## SiH₄ adsorption complex on fully NH-terminated TiN(111), the NH sitting in the following N layer positions, adsorbed as the whole molecule, 1.08 per square nanometre
r2SCAN+rVV10 results
remark: an idealized termination
substrate deformation energy E_def,sub: 0.00 eV
molecular deformation energy on adsorption: 0.00 eV
interaction energy of adsorbate and substrate frozen in their adsorbed geometries: -0.21 eV
non-local van der Waals contribution to the adsorption energy: -0.15 eV
adsorption-induced change in zero-point energy: 0.03 eV
highest harmonic wavenumber of the adsorbate: 2232 cm^-1